Computed values

Task: estimate the LAK on r²SCAN geometries result for a Zn atom (bonded to 3 O; to 4 O without the defect; 2.27 Å from the defect) at an O vacancy (charge +2; the missing O was bonded to 1 Ga and 3 Zn; nearest metals Zn at 2.2 Å, Zn at 2.3 Å, Zn at 2.3 Å, Ga at 2.7 Å and Zn at 3.2 Å) in amorphous oxide with a metal composition of In:Ga:Zn = 1:1:2 (remark: such values missed their lab check; a learned potential made the glass).
Answer: C_Q (e²qQ/h) of ⁶⁷Zn 50.1 MHz